Computed values

Rb2HfI6 (space group Fm-3m) by HSE06 -> theoretical energy gap 3.0 eV
ZrPdAu intermetallic (space group Fdd2, #43) by r2SCAN+rVV10 -> theoretical energy gap 0.0 eV
thallium lead copper oxide (TlPbCuO2) (space group P21/m, #11) by r2SCAN+rVV10 -> theoretical energy gap 1.5 eV
α-B (space group R-3m, #166) by HSE06 -> theoretical energy gap 2.1 eV; vs experiment: B (β, R-3m): band gap = 1.53 eV (direct)
magnesium ruthenium hydride (Mg2RuH6) (space group Fm-3m, #225), start: r²SCAN by GW (G0W0@r2SCAN) -> theoretical energy gap 4.7 eV
Cs2ZnO2 (space group P21/c) by HSE06 -> theoretical energy gap 3.3 eV
pseudobrookite-type Ga2TiO5 by evGW0 -> theoretical energy gap 5.7 eV
Li5TeI3 (space group P-3m1) by HSE06 -> theoretical energy gap 3.4 eV
BaAgGe (space group P63/mmc) by r2SCAN -> theoretical energy gap 0.0 eV
Be3Te2Cl2 (space group I-42d, #122) by HSE06 -> theoretical energy gap 3.8 eV
RbBaSrPt intermetallic (space group P3m1, #156) by r2SCAN+rVV10 -> theoretical energy gap 0.0 eV
SnS2Cl2 (space group P21/c) by HSE06+D3 -> theoretical energy gap 2.5 eV